Formula  Space group  System  Functional  Remark  Result
AgZn2AlSe4  I-42m  -  HSE06  -  computed band gap 2.16 eV
ZnS2C2O6F6  R-3  free-standing 2D crystal, 2 layers thick  HSE06+D3  -  mean electron mass 1.13 electron masses
Ta2TiW3Mo10  Pmmm  -  HISS  doubtful: it includes the strain energy of another functional's geometry  energy of mixing from TaW2Mo5 and TaTi2Mo5 in the P42/mmc structure -33.58 meV/atom
Sc4GaC2Bi  P-6m2  (11-20) surface, 5.0 Å film  HSE06  doubtful: it includes the strain energy of another functional's geometry  surface energy 1.55 J/m²
NaLiTiF6  P312  -  MS0  -  energy of mixing from Li2TiF6 and Na2TiF6 in the P-31m structure 16.05 meV/atom
YPd6Cu6  C2/m  V_Cu (q = 0) defect (site 1 of 2), supercell of 26 atoms  PBEsol  -  density of states within about 0.4 eV of the Fermi level 0.354 states/eV per atom
Sr2Al3  Cmcm  -  AM05  -  density of states within about 0.4 eV of the Fermi level 0.676 states/eV per atom
ZrSnS3Te  P3m1  V_S (q = 0) defect (site 2 of 3), supercell of 24 atoms  LDA  -  density of states within about 0.4 eV of the Fermi level 0.195 states/eV per atom
ordered Si0.5Sn0.5  P6_3mc  (11-20) slab, H-terminated 8.4 Å slab  r2SCAN+rVV10  -  computed smallest direct gap 2.007 eV
La2AgAl7  P-4m2  neutral Al vacancy (site 3 of 5), 40-atom cell, from the pure elements  PET-OMAD-S (machine-learned potential)  -  defect formation energy 0.48 eV
Ca2PtNi3  R-3m  Sr substituting for Ca, 1 in 8  r2SCAN+SOC  doubtful: it includes the strain energy of another functional's geometry  substitution energy 0.65 eV
Ir5AuZn6  Immm  V_Ir (q = 0) defect (site 1 of 3), pure-element reservoirs, 24-atom supercell  SevenNet-l3i5 (machine-learned potential)  -  defect formation energy -0.02 eV
MgAu2AgAl2  P-3m1  -  EAM (force field)  -  volume 18.1 Å³ per atom
Al6P5Sb  C2  -  PBEsol+D3(BJ)  doubtful: it includes the strain energy of another functional's geometry  energy of formation -0.40 eV per atom
ZrTi2WC4  C2/m  -  HISS  -  volume 10.6 Å³ per atom
CsAuC2  P4/mmm  N substituting for C, 1 in 32  r2SCAN  -  computed widest gap near the Fermi level 1.888 eV; computed gap between filled and empty levels 0.000 eV
Sc3Si  Pnma  (1 0 0) slab, 10.7 Å thick film  HSE06  -  work function 3.63 eV
CdInAsS  R3m  (11-20) slab, 6.3 Å thick film  EV93  -  electron affinity 3.58 eV
ZrSnS3Se  C2/m  -  LDA  -  computed gap between filled and empty levels 0.000 eV
Mo5Si3  C2/c  Mg_Mo defect (15-fold site), sublattice concentration 1/20  r2SCAN  -  density of states within about 0.4 eV of the Fermi level 0.581 states/eV per atom
Au7AgGa2Sb2  I4/mmm  V_Au (q = 0) defect (12-fold site), supercell of 24 atoms  r2SCAN  -  mean outward shift of the defect site's first shell of neighbours -0.032 Å; largest shift of a host atom 0.054 Å
CaV2O5  P2_1/m  Na_Ca defect, sublattice concentration 1/4  HSE06  -  computed gap between filled and empty levels 0.000 eV
ordered Mg0.5Hg0.5Se  Pmn2_1  -  PBEsol  -  computed widest gap near the Fermi level 0.446 eV; computed gap between filled and empty levels 0.446 eV
ZrMo3S7Cl  P1  close pair  HSE06+D3(BJ)  doubtful: it includes the strain energy of another functional's geometry  interaction energy of the pair (negative for attraction) 0.382 eV